Simulation summary

PtBiTe (space group P213), Br substituting for Te, 1 in 8
functional: SCAN
average DOS within approximately ±0.4 eV of the Fermi level: 0.422 states/eV per atom

trigonal TiTaNb4N6 (space group P3m1, #156), C_N defect (site 1 of 6), 16.7% C doping
functional: PBE+SOC
average DOS within approximately ±0.4 eV of the Fermi level: 0.364 states/eV per atom

cubic ordered Al0.75In0.25Sb (space group Pm-3m, #221)
functional: GGA-PBEsol
remark: doubtful
average DOS within approximately ±0.4 eV of the Fermi level: 0.511 states/eV per atom

tetragonal WGe2 (tungsten digermanide) (space group I4/mmm, #139), Bi_Ge defect, on 1 of 18 sublattice sites
functional: optB86b-vdW
remark: doubtful: the average over energy may be far from the value at the Fermi level itself, and can even change the other way
average DOS within approximately ±0.4 eV of the Fermi level: 0.288 states/eV per atom

tetragonal LaNi2B2C (lanthanum nickel borocarbide) (space group I4/mmm, #139)
functional: GGA-PBE
average DOS within approximately ±0.4 eV of the Fermi level: 0.350 states/eV per atom

rhombohedral CoCuSi4 (space group R-3m, #166), Pd_Cu defect, on 1 of 4 sublattice sites
functional: r²SCAN
average DOS within approximately ±0.4 eV of the Fermi level: 0.240 states/eV per atom

monoclinic In2Ga2P3Bi (space group Cm, #8), Sn_In defect (next to 4 P), 12.5% Sn doping
functional: GGA-PBEsol
average DOS within approximately ±0.4 eV of the Fermi level: 0.171 states/eV per atom

trigonal TiTa3Al2C2 (space group P3m1, #156), Al_Ta^{×} defect (site 1 of 3), 32-atom simulation cell
functional: vdW-DF-C09
average DOS within approximately ±0.4 eV of the Fermi level: 0.333 states/eV per atom

cubic ordered Si0.5Ge0.5 (space group Fm-3m, #225)
functional: GGA-PBE
average DOS within approximately ±0.4 eV of the Fermi level: 0.552 states/eV per atom

Pt (space group Fm-3m)
functional: DFT-LDA
average DOS within approximately ±0.4 eV of the Fermi level: 1.563 states/eV per atom

Ru6Ga5Al (space group Pmmm)
functional: r²SCAN
average DOS within approximately ±0.4 eV of the Fermi level: 0.738 states/eV per atom

hexagonal ScCd3 (space group P6_3/mmc, #194), V_Cd^{×} defect, 24-atom simulation cell
functional: DFT-LDA
average DOS within approximately ±0.4 eV of the Fermi level: 0.661 states/eV per atom

trigonal ordered PtS0.5SeTe0.5 (space group P3m1, #156), S_Se^{×} defect (site 1 of 2), 24-atom simulation cell
functional: optB88-vdW
average DOS within approximately ±0.4 eV of the Fermi level: 0.284 states/eV per atom

trigonal Ti3Ta3Al2C4 (space group P3m1, #156), V_C^{×} defect (site 2 of 4), 48-atom simulation cell
functional: r²SCAN
average DOS within approximately ±0.4 eV of the Fermi level: 0.388 states/eV per atom

BaCaNb2O6 (space group P4mm), Sr substituting for Ca, 1 in 4
functional: GGA-PBE
average DOS within approximately ±0.4 eV of the Fermi level: 0.275 states/eV per atom

trigonal TaMoN2 (space group P-3m1, #164), P_N defect (site 2 of 2), 12.5% P doping
functional: GGA-PBE
average DOS within approximately ±0.4 eV of the Fermi level: 0.428 states/eV per atom